Relaxed structures from a DFT study of the reaction Si2H6(g) + H* → SiH3* + SiH4(g) (exchange with a surface group; the molecule's Si atom bonds to the surface group's H atom, and the rest of the molecule stays on the surface) at a surface P atom on H-covered GaP(001)-2×2; one H on each dimer

They can include metastable forms, forms that only their symmetry keeps from distorting, and reference structures, such as a clean host or a free molecule. Many lattices were held, and may come from another functional. Learned potentials proposed many of the starting structures, and made any amorphous part.

A slab (24 Ga, 22 H, 32 P and 2 Si atoms), relaxed in r2SCAN+rVV10 with the first 28 atoms held:
80
Lattice="10.8736 0 0 0 10.8736 0 0 0 27.5" pbc="T T F"
H 0.59 0.59 6
H 6.027 0.59 6
H 2.128 2.128 6
H 7.565 2.128 6
H 4.846 4.846 6
H 10.283 4.846 6
H 0.59 6.027 6
H 6.027 6.027 6
H 2.128 7.565 6
H 7.565 7.565 6
H 4.846 10.283 6
H 10.283 10.283 6
P 1.359 1.359 6.929
P 6.796 1.359 6.929
P 4.078 4.078 6.929
P 9.514 4.078 6.929
P 1.359 6.796 6.929
P 6.796 6.796 6.929
P 4.078 9.514 6.929
P 9.514 9.514 6.929
Ga 2.718 0 8.288
Ga 8.155 0 8.288
Ga 0 2.718 8.288
Ga 5.437 2.718 8.288
Ga 2.718 5.437 8.288
Ga 8.155 5.437 8.288
Ga 0 8.155 8.288
Ga 5.437 8.155 8.288
P 6.869 4.029 9.642
P 1.353 4.108 9.642
P 4.028 6.87 9.649
P 1.43 9.467 9.64
P 6.792 9.547 9.642
P 4.115 1.35 9.652
P 9.465 1.433 9.651
P 9.55 6.785 9.652
Ga 0.031 0.023 10.844
Ga 5.467 5.46 10.841
Ga 2.771 2.776 10.903
Ga 8.209 8.214 10.903
Ga 5.482 0.025 11.124
Ga 0.033 5.449 11.124
Ga 8.208 2.784 11.168
Ga 2.769 8.223 11.163
P 1.393 1.388 12.142
P 6.831 6.825 12.137
P 4.13 4.126 12.174
P 9.566 9.564 12.179
P 6.84 1.398 12.585
P 9.563 4.12 12.613
P 1.395 6.827 12.563
P 4.134 9.567 12.593
Ga 2.704 0.26 13.719
Ga 0.114 2.53 13.735
Ga 5.273 2.823 13.737
Ga 2.965 5.423 13.725
Ga 8.122 5.694 13.73
Ga 5.547 7.981 13.714
Ga 10.711 8.243 13.725
Ga 8.415 10.856 13.745
P 2.036 3.486 14.844
P 6.179 4.778 14.846
P 7.473 8.918 14.844
P 0.802 10.158 14.835
P 4.616 6.346 15.145
P 9.042 7.348 15.149
P 10.11 0.851 15.162
P 3.604 1.916 15.151
H 8.034 2.711 16.153
H 1.692 3.813 16.176
H 6.497 4.482 16.187
H 7.128 9.238 16.178
H 1.141 9.833 16.169
Si 8.283 2.555 17.613
H 9.682 2.957 17.897
H 8.086 1.13 17.975
H 5.396 3.561 18.509
H 7.026 5.336 18.527
Si 6.805 3.9 18.837
H 7.031 3.683 20.289

A slab (24 Ga, 22 H, 32 P and 2 Si atoms), relaxed in r2SCAN+rVV10 with the first 28 atoms held:
80
Lattice="10.8736 0 0 0 10.8736 0 0 0 27.5" pbc="T T F"
H 0.59 0.59 6
H 6.027 0.59 6
H 2.128 2.128 6
H 7.565 2.128 6
H 4.846 4.846 6
H 10.283 4.846 6
H 0.59 6.027 6
H 6.027 6.027 6
H 2.128 7.565 6
H 7.565 7.565 6
H 4.846 10.283 6
H 10.283 10.283 6
P 1.359 1.359 6.929
P 6.796 1.359 6.929
P 4.078 4.078 6.929
P 9.514 4.078 6.929
P 1.359 6.796 6.929
P 6.796 6.796 6.929
P 4.078 9.514 6.929
P 9.514 9.514 6.929
Ga 2.718 0 8.288
Ga 8.155 0 8.288
Ga 0 2.718 8.288
Ga 5.437 2.718 8.288
Ga 2.718 5.437 8.288
Ga 8.155 5.437 8.288
Ga 0 8.155 8.288
Ga 5.437 8.155 8.288
P 9.462 1.437 9.649
P 6.865 4.033 9.645
P 1.351 4.108 9.645
P 9.55 6.787 9.65
P 1.433 9.465 9.642
P 6.791 9.548 9.645
P 4.11 1.352 9.65
P 4.03 6.868 9.65
Ga 0.028 0.026 10.826
Ga 2.788 2.793 10.906
Ga 5.465 5.463 10.859
Ga 8.188 8.19 10.904
Ga 5.47 0.025 11.122
Ga 0.032 5.459 11.123
Ga 8.208 2.786 11.167
Ga 2.773 8.22 11.166
P 1.405 1.377 12.13
P 4.144 4.119 12.192
P 6.835 6.807 12.161
P 9.578 9.545 12.157
P 6.803 1.428 12.574
P 9.532 4.158 12.608
P 1.41 6.815 12.57
P 4.146 9.55 12.602
Ga 0.201 2.68 13.634
Ga 8.268 10.765 13.629
Ga 2.763 0.291 13.702
Ga 3.03 5.452 13.749
Ga 5.514 7.913 13.745
Ga 10.676 8.184 13.704
Ga 5.357 2.959 13.823
Ga 7.984 5.606 13.824
P 7.453 8.887 14.847
P 0.85 10.108 14.803
P 10.138 0.814 14.856
P 2.072 3.5 14.854
P 3.625 1.925 15.148
P 9.028 7.337 15.146
P 6.283 4.667 15.179
P 4.675 6.28 15.214
H 1.659 3.793 16.175
H 7.14 9.286 16.167
H 1.053 9.912 16.192
Si 9.71 1.138 17.035
H 8.493 1.98 17.083
H 8.891 4.738 17.406
H 10.863 1.82 17.666
H 9.475 10.692 17.666
H 7.115 6.347 17.848
Si 7.864 5.186 18.376
H 6.946 4.065 18.688
H 8.554 5.592 19.629

A slab (24 Ga, 22 H, 32 P and 2 Si atoms), relaxed in r2SCAN+rVV10 with the first 28 atoms held:
80
Lattice="10.8736 0 0 0 10.8736 0 0 0 27.5" pbc="T T F"
H 0.59 0.59 6
H 6.027 0.59 6
H 2.128 2.128 6
H 7.565 2.128 6
H 4.846 4.846 6
H 10.283 4.846 6
H 0.59 6.027 6
H 6.027 6.027 6
H 2.128 7.565 6
H 7.565 7.565 6
H 4.846 10.283 6
H 10.283 10.283 6
P 1.359 1.359 6.929
P 6.796 1.359 6.929
P 4.078 4.078 6.929
P 9.514 4.078 6.929
P 1.359 6.796 6.929
P 6.796 6.796 6.929
P 4.078 9.514 6.929
P 9.514 9.514 6.929
Ga 2.718 0 8.288
Ga 8.155 0 8.288
Ga 0 2.718 8.288
Ga 5.437 2.718 8.288
Ga 2.718 5.437 8.288
Ga 8.155 5.437 8.288
Ga 0 8.155 8.288
Ga 5.437 8.155 8.288
P 9.465 1.432 9.649
P 6.867 4.03 9.641
P 1.35 4.113 9.644
P 4.029 6.869 9.649
P 1.431 9.466 9.641
P 6.79 9.546 9.644
P 4.114 1.35 9.654
P 9.55 6.787 9.656
Ga 0.028 0.02 10.842
Ga 5.469 5.462 10.843
Ga 2.769 2.78 10.9
Ga 8.206 8.214 10.907
Ga 5.474 0.018 11.128
Ga 0.036 5.457 11.131
Ga 8.203 2.781 11.162
Ga 2.772 8.223 11.162
P 1.388 1.389 12.135
P 6.825 6.827 12.146
P 4.128 4.131 12.175
P 9.563 9.567 12.181
P 6.836 1.394 12.575
P 9.559 4.121 12.603
P 1.401 6.836 12.574
P 4.129 9.558 12.604
Ga 2.684 0.251 13.715
Ga 0.099 2.528 13.719
Ga 5.276 2.822 13.727
Ga 2.974 5.426 13.733
Ga 8.124 5.688 13.727
Ga 5.543 7.971 13.74
Ga 10.711 8.256 13.732
Ga 8.405 10.858 13.744
P 2.017 3.494 14.83
P 7.481 8.908 14.847
P 6.205 4.746 14.858
P 0.771 10.186 14.855
P 3.584 1.928 15.123
P 9.048 7.34 15.146
P 10.076 0.884 15.168
P 4.635 6.317 15.172
H 6.662 1.245 15.91
H 4.245 9.718 15.937
H 1.682 3.812 16.167
H 6.544 4.418 16.192
H 7.157 9.219 16.19
H 1.116 9.864 16.188
Si 6.212 0.962 17.302
Si 4.533 10.197 17.318
H 5.744 2.232 17.909
H 3.274 10.709 17.912
H 7.4 0.478 18.054
H 4.988 9.018 18.102

A slab (24 Ga, 22 H, 32 P and 2 Si atoms), relaxed in r2SCAN+rVV10 with the first 28 atoms held:
80
Lattice="10.8736 0 0 0 10.8736 0 0 0 27.5" pbc="T T F"
H 0.59 0.59 6
H 6.027 0.59 6
H 2.128 2.128 6
H 7.565 2.128 6
H 4.846 4.846 6
H 10.283 4.846 6
H 0.59 6.027 6
H 6.027 6.027 6
H 2.128 7.565 6
H 7.565 7.565 6
H 4.846 10.283 6
H 10.283 10.283 6
P 1.359 1.359 6.929
P 6.796 1.359 6.929
P 4.078 4.078 6.929
P 9.514 4.078 6.929
P 1.359 6.796 6.929
P 6.796 6.796 6.929
P 4.078 9.514 6.929
P 9.514 9.514 6.929
Ga 2.718 0 8.288
Ga 8.155 0 8.288
Ga 0 2.718 8.288
Ga 5.437 2.718 8.288
Ga 2.718 5.437 8.288
Ga 8.155 5.437 8.288
Ga 0 8.155 8.288
Ga 5.437 8.155 8.288
P 9.465 1.432 9.649
P 6.867 4.03 9.642
P 1.351 4.113 9.644
P 1.431 9.466 9.642
P 6.789 9.547 9.643
P 4.113 1.35 9.654
P 9.55 6.786 9.655
P 4.029 6.869 9.65
Ga 0.028 0.02 10.842
Ga 5.468 5.46 10.844
Ga 2.77 2.78 10.901
Ga 8.207 8.215 10.904
Ga 5.475 0.02 11.128
Ga 0.035 5.456 11.132
Ga 8.205 2.783 11.163
Ga 2.769 8.22 11.164
P 1.386 1.392 12.135
P 6.827 6.827 12.142
P 4.131 4.128 12.178
P 9.564 9.565 12.18
P 6.837 1.395 12.575
P 9.56 4.122 12.607
P 1.398 6.833 12.578
P 4.128 9.558 12.603
Ga 2.685 0.254 13.708
Ga 0.103 2.53 13.727
Ga 5.274 2.816 13.735
Ga 2.97 5.419 13.735
Ga 8.124 5.694 13.728
Ga 5.545 7.971 13.732
Ga 10.706 8.252 13.735
Ga 8.404 10.858 13.741
P 2.03 3.481 14.839
P 7.47 8.918 14.847
P 0.775 10.182 14.848
P 6.201 4.755 14.855
P 3.594 1.909 15.132
P 10.079 0.877 15.165
P 4.631 6.323 15.165
P 9.037 7.349 15.153
H 6.759 1.412 15.919
H 1.698 3.801 16.177
H 6.551 4.452 16.192
H 7.129 9.244 16.18
H 1.124 9.862 16.181
Si 7.033 1.684 17.358
H 8.094 2.722 17.43
H 4.554 3.641 17.868
H 7.548 0.432 17.97
H 4.086 1.356 18.542
Si 5.12 2.417 18.489
H 5.529 2.748 19.881

A slab (24 Ga, 22 H, 32 P and 2 Si atoms), relaxed in r2SCAN+rVV10 with the first 28 atoms held:
80
Lattice="10.8736 0 0 0 10.8736 0 0 0 27.5" pbc="T T F"
H 0.59 0.59 6
H 6.027 0.59 6
H 2.128 2.128 6
H 7.565 2.128 6
H 4.846 4.846 6
H 10.283 4.846 6
H 0.59 6.027 6
H 6.027 6.027 6
H 2.128 7.565 6
H 7.565 7.565 6
H 4.846 10.283 6
H 10.283 10.283 6
P 1.359 1.359 6.929
P 6.796 1.359 6.929
P 4.078 4.078 6.929
P 9.514 4.078 6.929
P 1.359 6.796 6.929
P 6.796 6.796 6.929
P 4.078 9.514 6.929
P 9.514 9.514 6.929
Ga 2.718 0 8.288
Ga 8.155 0 8.288
Ga 0 2.718 8.288
Ga 5.437 2.718 8.288
Ga 2.718 5.437 8.288
Ga 8.155 5.437 8.288
Ga 0 8.155 8.288
Ga 5.437 8.155 8.288
P 6.867 4.03 9.643
P 1.349 4.114 9.644
P 1.43 9.467 9.642
P 6.788 9.549 9.644
P 4.113 1.35 9.653
P 9.464 1.433 9.651
P 9.55 6.788 9.653
P 4.028 6.87 9.651
Ga 0.029 0.022 10.844
Ga 5.468 5.461 10.845
Ga 2.768 2.778 10.898
Ga 8.208 8.217 10.902
Ga 5.473 0.021 11.131
Ga 0.034 5.458 11.131
Ga 8.204 2.784 11.167
Ga 2.769 8.222 11.165
P 1.389 1.391 12.138
P 6.829 6.83 12.14
P 4.126 4.126 12.174
P 9.565 9.566 12.18
P 6.834 1.397 12.58
P 9.56 4.124 12.608
P 1.395 6.835 12.578
P 4.124 9.563 12.606
Ga 2.686 0.262 13.723
Ga 0.105 2.532 13.726
Ga 5.264 2.817 13.735
Ga 2.962 5.415 13.729
Ga 8.125 5.699 13.728
Ga 5.549 7.979 13.725
Ga 10.706 8.257 13.739
Ga 8.407 10.857 13.74
P 2.03 3.48 14.843
P 6.199 4.753 14.845
P 7.472 8.92 14.849
P 0.769 10.189 14.856
P 4.63 6.324 15.144
P 10.072 0.886 15.166
P 3.597 1.912 15.153
P 9.039 7.35 15.155
H 1.687 3.809 16.175
H 6.543 4.435 16.181
H 7.128 9.243 16.183
H 1.113 9.867 16.189
H 6.829 6.753 17.503
H 3.943 4.283 17.566
H 4.815 7.718 18.441
Si 5.839 6.657 18.606
H 5.908 3.489 18.706
Si 4.855 4.538 18.708
H 6.56 6.895 19.885
H 4.081 4.414 19.97

A slab (24 Ga, 18 H, 32 P and 1 Si atoms), relaxed in r2SCAN+rVV10 with the first 28 atoms held:
75
Lattice="10.8736 0 0 0 10.8736 0 0 0 27.5" pbc="T T F"
H 0.59 0.59 6
H 6.027 0.59 6
H 2.128 2.128 6
H 7.565 2.128 6
H 4.846 4.846 6
H 10.283 4.846 6
H 0.59 6.027 6
H 6.027 6.027 6
H 2.128 7.565 6
H 7.565 7.565 6
H 4.846 10.283 6
H 10.283 10.283 6
P 1.359 1.359 6.929
P 6.796 1.359 6.929
P 4.078 4.078 6.929
P 9.514 4.078 6.929
P 1.359 6.796 6.929
P 6.796 6.796 6.929
P 4.078 9.514 6.929
P 9.514 9.514 6.929
Ga 2.718 0 8.288
Ga 8.155 0 8.288
Ga 0 2.718 8.288
Ga 5.437 2.718 8.288
Ga 2.718 5.437 8.288
Ga 8.155 5.437 8.288
Ga 0 8.155 8.288
Ga 5.437 8.155 8.288
P 4.111 1.352 9.65
P 9.462 1.436 9.648
P 6.865 4.032 9.644
P 1.351 4.109 9.644
P 9.549 6.788 9.65
P 4.03 6.868 9.649
P 1.433 9.464 9.641
P 6.791 9.548 9.645
Ga 0.027 0.025 10.824
Ga 2.791 2.797 10.904
Ga 5.466 5.463 10.857
Ga 8.189 8.191 10.905
Ga 5.47 0.025 11.122
Ga 0.031 5.46 11.122
Ga 8.207 2.784 11.166
Ga 2.773 8.219 11.164
P 1.408 1.379 12.121
P 4.147 4.121 12.193
P 6.836 6.806 12.16
P 9.577 9.548 12.16
P 6.801 1.429 12.573
P 9.531 4.158 12.604
P 1.41 6.816 12.569
P 4.146 9.548 12.6
Ga 0.2 2.678 13.622
Ga 8.262 10.763 13.634
Ga 2.76 0.29 13.692
Ga 3.032 5.453 13.749
Ga 5.513 7.91 13.745
Ga 10.674 8.181 13.704
Ga 5.36 2.963 13.827
Ga 7.978 5.601 13.825
P 2.07 3.5 14.844
P 7.453 8.881 14.85
P 0.845 10.11 14.798
P 10.136 0.819 14.851
P 3.62 1.925 15.142
P 9.027 7.328 15.146
P 6.29 4.663 15.195
P 4.677 6.277 15.217
H 1.655 3.795 16.164
H 7.143 9.283 16.17
H 1.054 9.923 16.187
Si 9.785 1.207 17.032
H 8.746 2.26 17.1
H 0.181 1.662 17.646
H 9.323 10.826 17.669
